Simulation summary

[PBEsol] CuPt-ordered In0.5Ga0.5As (#160), +3.6% equibiaxial strain in (0001) (remark: without LO-TO splitting): highest phonon wavenumber at q = 0 (without LO–TO splitting) = 245 cm-1
[PBEsol] monoclinic ordered Hf0.2Zr0.8N (#12): theoretical band gap E_g = 0.0 eV